| Formula | System | Theory | Remark | Result |
|---|---|---|---|---|
| α-quartz SiO2(0001) with 9.7 geminal silanols per nm² | band of the bend of OH bonded to Si (mixed with the antisymmetric Si-O stretch of OH bonded to Si; motion of the slab's own bonds; the lower in wavenumber of 2 such; 5 modes per cell), in-plane cell area of 1.4 nm² | DFT (PBEsol) | not checked against measurements; rough, from few k-points | infrared intensity (per cell, summed over both in-plane directions) 530 km/mol |
| β-Si3N4(0001) covered with NH2 (6.0 nm⁻²) and NH (6.0 nm⁻²) | band of the N-H stretch of hydrogen-bonded NH bonded to two Si (one mode per cell) at the reacting site after the step N-H* + SiMe3(NMe2) → N-SiMe2(NMe2)* + CH4, in-plane cell area of 1.5 nm² | DFT (PBEsol) | not checked against measurements; the product may have lower forms; rough, from few k-points | infrared intensity (per cell, summed over both in-plane directions) 940 km/mol |
| NH2/H-terminated Si(100)-(2×1) (one of each per dimer, all NH2 on the same side of the dimer row) | band of the symmetric N-H stretch of NH2 bonded to Si (4 modes per cell), in-plane cell area of 1.2 nm² | DFT (PBEsol) | not checked against measurements; rough, from few k-points | infrared intensity (per cell, summed over both in-plane directions) 31 km/mol |
| hydroxylated (001) surface of monoclinic HfO2 with 7.6 bridging OH groups per nm² | band of the symmetric C-H stretch of CH3 bonded to Si (3 modes per cell) at the reacting site after the step O-H* + SiMe3(NMe2) → O-SiMe3* + HNMe2, in-plane cell area of 1.1 nm² | DFT (PBEsol) | not checked against measurements; the product may have lower forms | infrared intensity (per cell, field normal to the surface) 1.1 km/mol |
| AlN(10-10) surface with each top-layer Al capped by one NH2 and each top-layer N by one H | band of the skeletal bend at N bonded to two C and Hf (mixed with the rock of CH3 bonded to C; antisymmetric Hf-N stretch of N bonded to two C and Hf; one mode per cell) at the reacting site after the step N-H* + Hf(NEtMe)4 → N-Hf(NEtMe)3* + HNEtMe, in-plane cell area of 0.9 nm² | DFT (PBEsol) | not checked against measurements; the product may have lower forms; rough, from few k-points | infrared intensity (per cell, summed over both in-plane directions) 42 km/mol |
| chlorinated α-Al2O3(0001), with 5.1 terminal Cl and 5.1 bridging OH per nm² | band of the antisymmetric Al-O stretch of OH bonded to three Al (mixed with the skeletal bend at OH bonded to three Al; motion of the slab's own bonds; 7 modes per cell), in-plane cell area of 1.4 nm² | r2SCAN+rVV10 | not checked against measurements | infrared intensity (per cell, field normal to the surface) 96 km/mol |
| otherwise H-covered Si0.25Ge0.75(001)-2×1 | band of the symmetric Si-H stretch of SiH3 bonded to Si (2 modes per cell) at the reacting site after the step Si2H6(g) → SiH3* + SiH3* (at the two atoms of one dimer (bare Si and bare Si)), 2.5 nm² cell | DFT (PBEsol) | not checked against measurements; the product may have lower forms; rough, from few k-points | infrared intensity (per cell, summed over both in-plane directions) 80 km/mol |
| clean Si0.5Ge0.5(001)-2×1 | band of the antisymmetric Ge-H stretch of GeH3 bonded to Si (one mode per cell) at the reacting site after the step GeH4(g) → GeH3* + H* (at the two atoms of one dimer (bare Si and bare Si)), in-plane cell area of 2.5 nm² | rev-vdW-DF2 | not checked against measurements; the product may have lower forms | infrared intensity (per cell, field normal to the surface) 1.6 km/mol |
| OH/H-terminated Ge(100)-(2×1) (one of each per dimer, all OH on the same side of the dimer row) | band of the bend of GeH bonded to three Ge (the higher in wavenumber of 2 such; one mode per cell) at the reacting site after the step O-H* + Hf(NMe2)4 → O-Hf(NMe2)3* + HNMe2, in-plane cell area of 1.3 nm² | rev-vdW-DF2 | not checked against measurements; the product may have lower forms | infrared intensity (per cell, field normal to the surface) 0.8 km/mol |